Computed values

Compound	Symmetry	System	Method	Result	measured
titanium monosilicide	No. 65	input structure: Amm2 (No. 38)	GGA-PBE	calculated band-gap energy 0.00 eV	TiSi (Pnma): band gap = 0 eV (metallic, no gap)
Al4P2AsSb	No. 25	-	GGA-PBEsol	lowest optical phonon frequency at Γ (imaginary shown as negative) 67.16 cm^-1	-